Calculated properties

Formula & Space group & Method & Remark & Result \\
\hline
Bi₂SOTe & I4̄m2 & r2SCAN & - & density 8.177 g/cm^3; average distance from each atom to its closest neighbor 2.769 Å; mean bond length at the O site for 4-fold coordination 2.572 Å; mean bond length at the S site for 4-fold coordination 2.572 Å \\
Cd₂Si₂As₃P & C2 & r2SCAN & - & density 4.796 g/cm^3; average distance from each atom to its closest neighbor 2.379 Å; cell length a 12.24 Å; unit-cell parameter b 5.881 Å; cell parameter along the c axis 5.842 Å; β angle of the conventional unit cell 117.9 ° \\
ScY₅P₂As₃Sb & Cm & r2SCAN & - & density 5.110 g/cm^3; average distance from each atom to its closest neighbor 2.818 Å; cell length a 17.84 Å; unit-cell parameter b 4.090 Å; cell parameter along the c axis 8.216 Å; β angle of the conventional unit cell 103.2 ° \\
Mn₄CoPt & P2₁/m & PBEsol & doubtful & density 11.22 g/cm^3; average distance from each atom to its closest neighbor 2.477 Å; cell length a 4.407 Å; unit-cell parameter b 5.108 Å; cell parameter along the c axis 6.230 Å; β angle of the conventional unit cell 90.80 ° \\
Pt₃TeSe₂S₃ & Cm & r2SCAN+D3(BJ) & - & density 8.791 g/cm^3; average distance from each atom to its closest neighbor 2.449 Å; cell length a 12.07 Å; unit-cell parameter b 3.696 Å; cell parameter along the c axis 8.258 Å; β angle of the conventional unit cell 97.24 ° \\
In₃AuCa₃Si₂ & P6̄2m & r2SCAN & - & density 5.732 g/cm^3; average distance from each atom to its closest neighbor 2.886 Å; cell length a 7.315 Å; cell parameter along the c axis 4.488 Å; mean bond length at the Si site for 9-fold coordination 3.020 Å \\
Ga₂InCo₄Ru & I4/mmm & PBEsol & - & density 9.950 g/cm^3; average distance from each atom to its closest neighbor 2.504 Å; cell length a 3.863 Å; cell parameter along the c axis 26.44 Å; mean bond length at the Ga site for 12-fold coordination 2.594 Å; mean bond length at the In site for 12-fold coordination 2.651 Å \\
Cd₂Zn₂Pt₄La₃ & Imm2 & r2SCAN & - & density 10.72 g/cm^3; average distance from each atom to its closest neighbor 2.767 Å; cell length a 4.139 Å; unit-cell parameter b 14.70 Å; cell parameter along the c axis 7.904 Å; mean bond length at the Zn site for 10-fold coordination 3.011 Å \\